DFT results

compound, space group, theory, density of states within about 0.4 eV of the Fermi level [states/eV per atom]
Nb4W3Mo4, C2/m, DFT-LDA, 0.545